Computed values

RPBE gives Na$_{3}$ThCl$_{7}$ (P6$_{3}$mc, hexagonal) (compare: mixture) a RPBE band gap of 3.96 eV. RPBE gives Ra2BaPtPo2 (P-3m1) (compare: mixture) a RPBE band gap of 1.20 eV. RPBE gives YPt$_{2}$Pb (P6$_{3}$/mmc, hexagonal) (compare: mixture) a RPBE band gap of 0.00 eV. RPBE predicts that LiAl(CO$_{3}$)$_{2}$ (R$\bar{3}$, rhombohedral) (compare: mixture) has a RPBE band gap of 4.74 eV. RPBE gives MnB$_{2}$O$_{4}$ (C2/c, monoclinic) (compare: mixture) a RPBE band gap of 2.58 eV. RPBE gives NiPdTe$_{2}$ (P$\bar{3}$m1, trigonal) (compare: elements) a RPBE band gap of 0.00 eV. RPBE gives AuCu3-type MgPd$_{3}$ (compare: elements) a RPBE band gap of 0.00 eV. RPBE gives KRh$_{4}$Zn$_{2}$P$_{2}$ (P4/mmm, tetragonal) (compare: mixture) a RPBE band gap of 0.00 eV.